TaWAl (Fmm2) / HSE06 / theoretical band gap: 0.0 eV
SrAgP (P63/mmc) / HSE06 / theoretical band gap: 0.9 eV
Mg2InSbO6 (R3) / r2SCAN / theoretical band gap: 3.1 eV
GeSi4C5 (Cm) / HISS+SOC / theoretical band gap: 0.0 eV
Cu2CdHfSe2Te2 (Fmm2), +1% biaxial strain in the (001) plane, other dimensions held / HISS / theoretical band gap: 1.9 eV
HfNbCGa (P63mc), on the lattice of HfNbCSn / HISS / theoretical band gap: 0.0 eV
H2SO4 (sulfuric acid) (C2/c), at 6 GPa / DD-r2SCANH / theoretical band gap: 11.4 eV
NiAuBi3 (P2_1/m) / rev-vdW-DF2 / theoretical band gap: 0.0 eV
Au2SiS3 (Cmc2_1), on the lattice of Ag2SiS3 / HISS / theoretical band gap: 2.5 eV
ReO3-type tungstic oxide, +3.6% biaxial strain in the (111) plane / HSE06 / theoretical band gap: 1.6 eV [experiment: unstrained WO3 (phase not stated): band gap 2.6 eV (direct)]
Ta3Ga4 (Immm) / HSE12 / theoretical band gap: 0.0 eV
NaCaTeI (R3m) / r2SCAN / theoretical band gap: 3.1 eV
WSeTe (Cm) / HISS / theoretical band gap: 1.2 eV
BaRh2GaP (Fmm2) / BLYP / theoretical band gap: 0.0 eV
YGaO2S (P4mm) / BEEF-vdW / theoretical band gap: 1.9 eV
IrAgCuAl (F-43m), on the lattice of IrPdCuAl / HISS / theoretical band gap: 0.0 eV